Within PBEsol+U, Hf substituting for Gd in GdIr2 (Fd-3m) (1 in 8) is found to have a density of states within about 0.4 eV of the Fermi energy of 0.740 states/eV per atom, a DOS spin polarization near E_F of 5.53 %, a net spin magnetization integrated over the cell of 49.51 μB and a largest local magnetic moment (spin contribution) of 6.924 μB.